Calculations on HCHO(ads) → CH₂(ads) + O(ads) on Al-terminated γ-TiAl(110) with rev-vdW-DF2 (remark: not checked against measurements) yield an energy of reaction with all species adsorbed separately of -1.75 eV.

With r2SCAN, we obtain for an O atom (bonded to 1 In, 1 Ga and 1 Zn; 2.98 Å from the defect) at an O vacancy (charge 0; the missing O was bonded to 1 In, 1 Ga and 2 Zn; nearest metals Ga at 1.8 Å, Zn at 1.9 Å, Zn at 2.4 Å, In at 2.5 Å and In at 3.4 Å) in amorphous In-Ga-Zn-O (In:Ga:Zn = 3:1:2) (remark: such values missed their lab check; a learned potential made the glass) a C_Q (e²qQ/h) of ¹⁷O of 4.61 MHz and a η_Q of 0.77.

Calculations on an O atom (neighbours Zn at 1.96 Å (which has 4 O), Zn at 1.97 Å (4 O), Zn at 1.98 Å (4 O), Zn at 2.10 Å (4 O); 2.47 Å from the defect) at interstitial H (charge 0; as H on metal; nearest metals Zn at 1.7 Å, In at 2.3 Å, Zn at 2.5 Å, Ga at 2.6 Å and Ga at 3.2 Å) in amorphous In-Ga-Zn-O (In:Ga:Zn = 1:3:6) with r2SCAN (remark: a learned potential made the glass; the structure isn't a minimum in HSE06; this form is never the stable one in HSE06) yield a s-channel spin population in the atom's projector augmented-wave sphere of 0.004 electrons and a p-projected spin density integrated over the atomic PAW sphere of 0.071 electrons.

With rev-vdW-DF2, we obtain for C atom adsorbed on the Mo(111) surface a Bader charge on the adsorbate (net) of -1.20 e, an adsorption-induced work function change at a coverage of one adsorbate per 1.2 nm² of 0.03 eV and a top harmonic vibrational frequency of the adsorbed species of 489 cm⁻¹.

With r2SCAN, we obtain for an O atom (bonded to 1 In and 3 Zn; 3.74 Å from the defect) at interstitial H (charge -1; as a hydroxyl; nearest metals Zn at 2.5 Å, Zn at 2.5 Å, In at 2.5 Å, Zn at 2.6 Å and Zn at 2.8 Å) in amorphous ternary oxide containing indium and zinc in a mole ratio of 1 to 2 (remark: not checked against measurements; a learned potential made the glass; metals trap two of the electrons, and in HSE06 such forms are almost never as stable as charge +1; without the cell's charged background, about 0.2 eV higher per unit of positive charge; with the core hole its sign may differ) an O 1s binding energy shift in the initial-state approximation, relative to the O mean in the pristine film of 0.12 eV and a defect-induced initial-state shift in the O 1s binding energy of the same atom of -0.03 eV.

With ωB97M-V//ωB97X-D3(BJ), we obtain for the gas-phase dissociative ionization e⁻ + CF2 → CF⁺ + F + 2 e⁻ a reaction threshold energy from thermochemistry at 0 K of 14.47 eV.

Calculations on the reaction Si-N + CH3OH → Si-OCH3 + H-N of one molecule with one Si-N bond in a-SiN:H with 20 at.% H (Si₄₄N₆₂H₂₆ model) (at one 1.76 Å bond picked as typical, with the attacked Si bonded to 4 N, and the leaving N to 1 H and 2 Si at angles of 103° and 121° to the bond) with PBE0-D3(BJ) on r2SCAN+rVV10 geometries (remark: the same calculation in r2SCAN+rVV10 missed its lab check on reaction energies; the glass is a bond-switching model; the attacked bond doesn't fully break) yield an overall reaction energy from the free gas molecule and guest-free glass to the product (negative if downhill) of 1.73 eV.

Calculations on an O atom (neighbours In at 2.07 Å (which has 5 O), In at 2.16 Å (6 O), In at 2.20 Å (6 O)) in amorphous In-Ga-Zn oxide (In:Ga:Zn = 5:1:6) (defect-free, quenched sample 2, 1 eV broadening, energy scale calibrated to ZnO's measured peak) with r2SCAN with a full core hole (remark: not checked against measurements; a learned potential made the glass) yield an O K-edge absorption intensity at the top of peak 1 of 4 (as a cross section) of 0.88 Mb, a peak absorption cross section at the oxygen K edge (2nd peak out of 4) of 0.94 Mb, an O K-edge absorption cross section at the 3rd of 4 peaks of 0.70 Mb and a σ_peak (O K-edge, peak 4 of 4) of 0.31 Mb.

With B3LYP-D4/C-PCM, we obtain for the intermediate in the aqueous cleavage of the Si-N bond of Si(NHSiH3)(NH2)2-NH2 (a cluster model of silicon nitride) by HF2⁻ (3 further explicit waters, etchant at 1 mol/L, associative path; at this point: adduct) a d(Si–N) for the bond to the leaving group of 2.004 angstrom, a new Si–F bond length of 1.733 angstrom and an entering group–reaction centre–leaving group bond angle of 179 deg.

Calculations on the reaction Si-O + HF → Si-F + H-O of one molecule with one Si-O bond in porous OSG (SiCOH) with CH3/Si = 2/3 (Si₂₇C₁₈O₄₅H₅₄ cell) (at one 1.63 Å bond picked for a low product, with the attacked Si bonded to 3 O and 1 C, and the leaving O to 2 Si at an angle of 138° to the bond) with r2SCAN+rVV10 (remark: the glass is a bond-switching model; the highest of 2 saddles) yield a zero-point energy correction to the transition-state energy relative to the free gas and the empty glass of 0.01 eV.

With r2SCAN-D4/SMD//B3LYP-D4, we obtain for HF-induced scission of the Ge–O linkage of GeH₃-OH in the aqueous phase (3 further explicit waters, etchant at 1 mol/L, associative path) (remark: this method missed its lab check) a G(reactant complex) − G(separated reactants) at 25 °C of 13.6 kJ mol⁻¹, a ΔG of the first intermediate (adduct) vs. separated reactants at 25 °C of 53.7 kJ mol⁻¹, a ΔG of the second intermediate vs. separated reactants (adduct, 25 °C) of 9.0 kJ mol⁻¹ and a ΔG of the product complex vs. separated reactants (25 °C) of 10.0 kJ mol⁻¹.

Calculations on the reaction Ru(acac)3* + H* → Ru(acac)2* + Hacac* on Ru(0001) (Hacac: acetylacetone (enol), acac: acetylacetonate) with harmonic transition-state theory on rev-vdW-DF2 (remark: this method missed its lab check on barriers; only an estimate, as no saddle converged) yield a log10 of the reverse rate constant in s⁻¹ at 300 °C, per site at unit coverages of -4.4.